| Formula | Space group | Theory | V/N [Å³ per atom] |
|---|---|---|---|
| Er2LuC2 | P3m1 | DFT-r2SCAN | 19.7 |
| Co2MnSiO6 | P2/c | r2SCAN+U | 10.6 |